orthorhombic Cs2TiTe3 in Cmcm, orthorhombic by r2SCAN+rVV10 => valence-band separation Ev1 − Ev2 0.02 eV